First-principles data

formula, system, theory, remark, change in ideal tensile strength (ITS) with respect to the undoped grain boundary [%]
fcc Cu Σ5 (310)[001] symmetric tilt GB with C on an interstitial site, "uniaxial tensile strain along the GB normal at 0 K with fixed transverse dimensions, one carbon atom per 0.20 nm² of GB, bicrystal of 40 sites, 3.6 Å wide at its narrowest, 12 Å between GBs", RPBE, not checked against measurements; too small to tell from the scatter between runs, -8.2
Bi substituting for Au at the Σ7 (321)[-111] symmetric tilt grain boundary in fcc Au, "uniaxial tensile strain along the GB normal at 0 K with fixed transverse dimensions, one bismuth atom per 0.32 nm² of GB, bicrystal of 44 sites, 5.1 Å wide at its narrowest, 12 Å between GBs", RPBE, not checked against measurements; the boundary with Bi rearranged before its highest stress, -23.1